First-principles data

| Compound | Symmetry | Theory | Result |
|---|---|---|---|
| CaPt₂Al₃ | C2/m, no. 12 | r2SCAN | d_NN(Pt–Al) 2.44 angstrom; d_NN(Ca–Pt) 3.06 angstrom; d_NN(Ca–Al) 3.17 angstrom |
| C15H14Cl2 | P-1 | r2SCAN+rVV10 | d_NN(C–H) 1.08 angstrom; minimum C–C interatomic distance 1.21 angstrom; d_NN(C–Cl) 1.81 angstrom |